First-principles data

SevenNet-l3i5 (machine-learned potential) predicts that hexagonal VRu₃ (space group P6₃/mmc, #194) (remark: without LO-TO splitting) has a top zone-centre optical mode of 234 cm^-1.